MACE-MPA-0 (machine-learned potential) predicts that Sr2PtO2S2 [I4/mmm] has a softest optical mode frequency at q = 0 (negative if unstable) of -228.8 cm^-1.

LDA gives Ga2BAs3 [#44] a softest optical mode frequency at q = 0 (negative if unstable) of 80.07 cm^-1.

PBE gives potassium lithium bismuth oxide (KLi6BiO6) [#166] (+1% strain applied along the [1-100] axis) a softest optical mode frequency at q = 0 (negative if unstable) of 79.38 cm^-1, an average high-frequency dielectric constant of 3.842 and a directionally averaged long-wavelength refractive index of 1.960.

PBEsol gives AlBN2 [#156] ((0001) plane strained biaxially by +1%) a softest optical mode frequency at q = 0 (negative if unstable) of 302.0 cm^-1 and an average high-frequency dielectric constant of 4.941.

PBE gives orthorhombic MgGeN2 [Pna21] (-2.25% biaxial strain in the (001) plane, other dimensions held) a softest optical mode frequency at q = 0 (negative if unstable) of 154.1 cm^-1, an average high-frequency dielectric constant of 4.894 and a directionally averaged long-wavelength refractive index of 2.212.

PBE predicts that ZnMgSSe [#156] has a softest optical mode frequency at q = 0 (negative if unstable) of 60.69 cm^-1.

MACE-MPA-0 (machine-learned potential) gives lutetium ruthenium cobalt carbide (Lu2RuCoC2) [#47] a softest optical mode frequency at q = 0 (negative if unstable) of 69.69 cm^-1.

PET-OMat-S (machine-learned potential) predicts that Hf3Ge3N8 [#146] has a softest optical mode frequency at q = 0 (negative if unstable) of 71.03 cm^-1.

PBE+D3(BJ) gives ZnHgSeTe [#25] a softest optical mode frequency at q = 0 (negative if unstable) of -55.53 cm^-1.

PET-OMAD-S+D3(BJ) (machine-learned potential) gives InGa3Se2S2 [P3m1] a softest optical mode frequency at q = 0 (negative if unstable) of 23.18 cm^-1.

PBE gives IrCo3Si4 [R3] (-3% biaxial strain in the (0001) plane) a softest optical mode frequency at q = 0 (negative if unstable) of 144.8 cm^-1.

PET-OMat-S (machine-learned potential) gives SnSi5N8 [R-3m] a softest optical mode frequency at q = 0 (negative if unstable) of 176.5 cm^-1.

PBE predicts that an ultrathin sheet of Ga2SeS has a softest optical mode frequency at q = 0 (negative if unstable) of 98.16 cm^-1.

PBE predicts that ZnCdSSe [#25] (+1.6% [001] uniaxial strain, lateral dimensions fixed) has a softest optical mode frequency at q = 0 (negative if unstable) of 60.85 cm^-1.

PET-MAD-S 1.6 (machine-learned potential) predicts that Ag2ClBr [P4/nmm] has a softest optical mode frequency at q = 0 (negative if unstable) of 10.88 cm^-1.

PET-OMat-S (machine-learned potential) gives Hf2Zr3CN4 [I4mm] a softest optical mode frequency at q = 0 (negative if unstable) of 98.09 cm^-1.

r2SCAN+rVV10 gives zirconium silicon telluride [#129] (-1% strain applied along the [110] axis) (remark: doubtful: it relaxed to a cell whose proportions differ from the given one's by over 8%) a softest optical mode frequency at q = 0 (negative if unstable) of 72.69 cm^-1.

r2SCAN gives SrHCl [P63/mmc] a softest optical mode frequency at q = 0 (negative if unstable) of 83.87 cm^-1.

MACE-MPA-0 (machine-learned potential) gives hexagonal trirubidium arsenide (under biaxial strain of +2% in the (0001) plane, other dimensions fixed) a softest optical mode frequency at q = 0 (negative if unstable) of 34.00 cm^-1.

LDA predicts that B20 cobalt monogermanide has a softest optical mode frequency at q = 0 (negative if unstable) of 145.5 cm^-1.

SevenNet-l3i5 (machine-learned potential) predicts that strontium zirconium niobium oxide (Sr2ZrNbO6) [#123] has a softest optical mode frequency at q = 0 (negative if unstable) of -128.0 cm^-1.

GFN1-xTB (tight binding) predicts that In4SbP3 [P-43m] (+2.4% biaxial strain in the (001) plane) has a softest optical mode frequency at q = 0 (negative if unstable) of 28.78 cm^-1.

MACE-MPA-0 (machine-learned potential) predicts that Fe7CoPdNi5 intermetallic [#99] has a softest optical mode frequency at q = 0 (negative if unstable) of 43.81 cm^-1.

SevenNet-l3i5 (machine-learned potential) predicts that In2MgGeO6 [#146] has a softest optical mode frequency at q = 0 (negative if unstable) of 134.4 cm^-1.

PBE gives caesium zirconium chloride [#225] a softest optical mode frequency at q = 0 (negative if unstable) of 29.69 cm^-1, an average high-frequency dielectric constant of 2.747, a directionally averaged long-wavelength refractive index of 1.657 and a birefringence (n_e − n_o) of 0.000.

PBEsol predicts that alumotantite (aluminum orthotantalate) ((010) plane strained biaxially by +0.8%) has a softest optical mode frequency at q = 0 (negative if unstable) of 83.61 cm^-1.

r2SCAN predicts that CuGaS2 [P4/mmm] has a softest optical mode frequency at q = 0 (negative if unstable) of 37.64 cm^-1.

PBEsol predicts that CoAgAl2 intermetallic [#123] has a softest optical mode frequency at q = 0 (negative if unstable) of 90.59 cm^-1.

Experiment gives unstrained BiVO4 (phase not stated) a refractive index of 2.45 (at 670 nm, mean index). PBE predicts that tetragonal zircon bismuth vanadium tetraoxide (+1.2% strain applied along the [110] axis) has a softest optical mode frequency at q = 0 (negative if unstable) of 62.86 cm^-1, an average high-frequency dielectric constant of 5.663 and a directionally averaged long-wavelength refractive index of 2.380.

GFN1-xTB (tight binding) gives Zr2SSe3 [P3m1] (remark: doubtful: it relaxed to a cell whose proportions differ from the given one's by over 8%) a softest optical mode frequency at q = 0 (negative if unstable) of 10.15 cm^-1.

LDA gives NaInI4 [P3m1] (remark: doubtful) a softest optical mode frequency at q = 0 (negative if unstable) of 26.89 cm^-1.

CHGNet 0.3.0 (machine-learned potential) predicts that Ge3Si5 [#35] (under 2 GPa pressure) has a softest optical mode frequency at q = 0 (negative if unstable) of 73.63 cm^-1.